Simulation summary

Crystal & Space group & Case & Functional & Remark & Work function [eV] \\
\hline
NaOsO3 & Pnma & (100) surface, 8.0 Å film & vdW-DF-cx & - & 4.58 \\
(001) La$_{2}$AsSe surface & I4$_{1}$/amd & 9.1 Å slab & r²SCAN & - & 2.70 \\
Sc$_{3}$CuAl$_{2}$ & - & (101)-oriented film, ~12 Å thick ({310} of the parent cubic lattice) & PBEsol & - & 3.55 \\
(100) Sr$_{2}$Cu$_{2}$Zn surface & Immm & 4.2 Å slab & HISS & doubtful & 2.50 \\
(100) NaSr$_{3}$Sb$_{2}$H surface & Immm & 11.8 Å slab & r2SCAN+SOC & - & 3.25 \\
(100) HfTi$_{2}$N$_{2}$ surface & Immm & 9.3 Å slab & r²SCAN & - & 3.25 \\
Zr$_{3}$Se$_{4}$ & - & (001)-oriented film, ≈12-Å-thick layer & PBEsol & - & 4.76 \\
(11$\bar{2}$0) Ge$_{9}$C surface & R3m & 7.8 Å slab & LDA & - & 4.44 \\